First-principles data

Crystal & Space group & Case & Functional & Remark & Result \\
\hline
4H-silicon carbide & P6$_{3}$mc, #186 & Cd substitutional on Si (Cd$_{\mathrm{Si}}$), 4H phase, h site of the Si sublattice, +1 charge state, spin moment 3 μ$_{B}$ & HSE06 & its small supercell probably lowers the symmetry; from a small supercell, whose images affect the defect strongly & minimum principal value of the onsite force-constant tensor Φ$_{ii}$ of the cadmium atom 12.2 eV/Å²; intermediate principal on-site spring constant k$_{mid}$ of cadmium 12.9 eV/Å²; on-site force constant of Cd along the stiffest direction 13.1 eV/Å² \\
F/W(110) at a coverage of 7.1 atoms/nm² & - & recoil ejection of WF2 from the surface, WF$_{2}$ kicked as a unit along the outward surface normal, shared ligands included, bound by 10 W-W and 3 F-W bonds, W 1.55 Å below the topmost atom, 0.85 nm² supercell, T = 0 K, one 12.25 eV recoil trajectory & r²SCAN molecular dynamics & - & z(16.32 fs) − z(0) for WF$_{2}$ 0.520 Å; z(33.66 fs) − z(0) for WF$_{2}$ 1.01 Å; z(54.76 fs) − z(0) for WF$_{2}$ 1.52 Å; z(79.75 fs) − z(0) for WF$_{2}$ 2.05 Å; z(108.87 fs) − z(0) for WF$_{2}$ 2.54 Å; z(141.99 fs) − z(0) for WF$_{2}$ 3.00 Å \\
reaction SiH$_{3}$CH$_{3}$* → CH$_{3}$* + SiH$_{3}$* on the Co/Si termination of CoSi(100) precovered by CH$_{2}$CHCH$_{2}$ at 3.4 per nm² & - & 1.17 nm² surface supercell & optB88-vdW//rev-vdW-DF2 & the same calculation in rev-vdW-DF2 missed its lab check on clean surfaces' barriers; the layer rearranges into a higher form than its reference, and a lower one may exist; the clean surface's value is doubtful & ΔΔE_TS (covered − clean, each vs. gas phase) 0.80 eV \\
hydroxyl-covered hexagonal La$_{2}$O$_{3}$(0001) bearing 10.0 OH groups per square nanometer & - & surface O atom (bonded to O and 5 La; 3.5 Å below the adsorbate-free surface's top heavy atom) beside reacted F2 (split into 2 × F (on La)), surface coverage 0.83 nm⁻² & HSE06 ΔSCF on r²SCAN+rVV10 geometries & its lab check passed, but had no case like this; one of several forms of this termination; the surface is metastable, as it has a lower form; the substrate's O line converged slowly; other products may be lower; a little less sure, as it converged slowly & O 1s core-level shift with respect to the substrate line 3.17 eV \\
gallium arsenide & - & Ga-Zn pair (Ga$_{\mathrm{As}}$–Zn$_{\mathrm{Ga}}$), charge 0, spin 1/2, about Cs symmetry, nucleus: Zn with 3 As at 2.39 to 2.40 Å, part of the defect, 3.13 Å from the atom with the most spin & PBEsol on HSE06 geometries & probably depends on the cell's size; the isotropic part lacks core polarization & isotropic hyperfine coupling constant of ⁶⁷Zn -1.83 MHz; axial component (A∥ − A$_{iso}$)/2 of the ⁶⁷Zn hyperfine tensor -0.36 MHz \\
Mn-for-Co substitution at the coincidence-site-lattice interface of CoSi$_{2}$(111) (Si-terminated) and Ru(0001) & - & interfacial solute density of one atom per 0.86 nm², 7:13 surface cells in coincidence at 5.2°, ruthenium layer strained by 2% and 2% & RPBE & the same calculation in r2SCAN missed its lab check; an idealized interface, with no sites tried inside the Ru; the conductor would break within itself first & Rice-Wang ΔW$_{sep}$ per solute, solute retained on the cleaved CoSi$_{2}$ surface (< 0 embrittling) 0.62 eV \\
reaction Sc(acac)3* + H* → Sc(acac)2* + Hacac* on Al/Sc-terminated Al3Sc(111) precovered with 6.9 H per nm² & - & 2.03 nm² cell, Hacac: acetylacetone (enol), acac: acetylacetonate & harmonic transition-state theory on rev-vdW-DF2 & this method missed its lab check on clean surfaces' barriers; the saddle has no imaginary mode on a rigid slab; the layer rearranges into a higher form than its reference, and a lower one may exist; the search may have missed a lower arrangement of the layer; the barrier may be too low, as DFT didn't follow the whole path; DFT didn't follow the whole path; may be too fast, as any rise to the separated fragments isn't counted & log10 k$_{fwd}$ (s⁻¹ per site, unit coverages) at 200 °C -11.3; log10 k$_{fwd}$ (s⁻¹ per site, unit coverages) at 300 °C -7.1; log10 k$_{fwd}$ (s⁻¹ per site, unit coverages) at 400 °C -4.2 \\
aluminum nitride & - & Hf-H pair (Hf$_{\mathrm{Al}}$–H$_{\mathrm{i}}$), charge -1, spin 1/2, about C1 symmetry, nucleus: Al with 4 N at 1.88 to 1.95 Å, 3.01 Å from the atom with the most spin & PBEsol on HSE06 geometries & the isotropic part lacks core polarization & ²⁷Al isotropic hyperfine coupling constant 13.3 MHz; ²⁷Al anisotropic hyperfine constant b (A∥ = a + 2b) 7.86 MHz \\
zinc-blende Si$_{0.5}$Ge$_{0.5}$ & - & Mn substitutional on Si (Mn$_{\mathrm{Si}}$), an ordered alloy, charge 0, spin 3/2, about C3v symmetry, nucleus: Mn with 4 Ge at 2.45 to 2.51 Å, part of the defect and with the most spin & r²SCAN on HSE06 geometries & not checked against measurements; may be spin-contaminated; sensitive to the k-mesh; rough, as it's sensitive to the k-mesh & nuclear quadrupole coupling constant of ⁵⁵Mn -56.4 MHz \\
polar orthorhombic (Pca21) Hf0.5Zr0.5O2 with Ge on 3.12% of the cation sites and Ti on 3.12% of the cation sites & - & stress-free, one quasi-random Hf15Zr15GeTiO64 cell, uniform polarization reversal through the tetragonal structure & PBEsol & not checked against measurements & ferroelectric switching barrier 39.4 meV per formula unit; E$_{reversed}$ − E$_{initial}$ (dopants fixed in place) 2.7 meV per formula unit; ferroelectric polarization P$_{s}$ along c, half of the total reversal 2P_s 50.2 μC/cm² \\
transition state of the gas-phase protolysis Ti(CH3CH(CH3)O)4 + HI → Ti(CH3CH(CH3)O)3I + CH3CH(CH3)OH & - & on the singlet potential energy surface & ωB97X-D3(BJ) & - & magnitude of the imaginary wavenumber 77 cm-1; Hirshfeld partial charge summed over the first reactant's atoms 0.11 e \\
indium gallium zinc oxide & R3m, #160 & vacancy on O's site, ordered structure, O site coordinated by 1 Ga and 3 In, neutral charge state, defect concentration 1×10²⁰ cm⁻³ & r²SCAN + T-matrix and Boltzmann transport & this method missed its lab check; the real, disordered material conducts heat much less well; a lower structure may have been missed; this charge state may not be the stable one & average inverse relaxation time for phonon-defect scattering at 0.5 THz 0.093 ns⁻¹; average inverse relaxation time for phonon-defect scattering at 1 THz 1.7 ns⁻¹; average inverse relaxation time for phonon-defect scattering at 1.5 THz 12 ns⁻¹ \\
amorphous In-Ga-Zn oxide (In:Ga:Zn = 1:3:2) & - & O atom (bonded to 2 In and 1 Ga; 3.05 Å from the defect) at an O vacancy (charge 0; the missing O was bonded to 2 In, 1 Ga and 1 Zn; nearest metals In at 1.8 Å, Zn at 1.9 Å, In at 2.3 Å, Zn at 3.2 Å and Ga at 3.2 Å) & r2SCAN & such values missed their lab check; a learned potential made the glass; includes a lasting rearrangement of the glass & C_Q(¹⁷O) 5.53 MHz; quadrupolar asymmetry parameter η$_{Q}$ 0.74 \\
hydroxylated bixbyite In2O3(111), with 3.4 bridging OH per nm² & - & Si atom (in Cl5Si2; bonded to 3 Cl and Si) of the adsorbed product of the step O-H* + Si2Cl6 → O-Si(SiCl3)Cl2* + HCl (SiCl3 = trichlorosilyl), coverage 0.56 per nm² & r²SCAN on r²SCAN+rVV10 geometries & the product may have lower forms & atoms-in-molecules (AIM) charge on Si in the ground state 1.86 e; Bader charge of Si with the core hole (hole charge included) 1.33 e; core-hole-induced increase in the adsorbate's Bader electron count (overestimates CT) 0.18 \\
reactant complex of the gas-phase ligand exchange PtH(MeCp)(CH3)2 + AlH3 → PtH2(MeCp)(CH3) + AlH2(CH3) & - & spin singlet & ωB97X-D3(BJ) & - & Pt–C distance (bond broken in the reaction) 2.07 Å; Mayer bond index of the Pt-C bond that the reaction cleaves 0.93; Al–H distance (bond broken in the reaction) 1.60 Å; Mayer bond index of the Al-H bond that the reaction cleaves 0.92; separation of the platinum and hydrogen atoms between which the reaction forms a bond 3.31 Å; Mayer bond order (MBO) of the Pt–H bond created during the reaction 0.02 \\
OH-terminated α-cristobalite SiO$_{2}$(101) with 4.9 single Si-OH groups per nm² & - & loss peak (mostly the O-H stretch of weakly hydrogen-bonded OH bonded to Si) in the infrared difference spectrum (after less before, reacting groups only, field normal to the surface, 20 cm-1 line width) of the step O-SiMe3* + BCl3 → O-BCl2* + SiMe3Cl (earlier: SiMe3(NMe2) binds at O-H and loses NMe2 as HNMe2), 1.6 nm² supercell & r²SCAN+rVV10 & such values missed their lab check in r2SCAN+rVV10; the product may have lower forms & harm. freq. 3692 cm-1 \\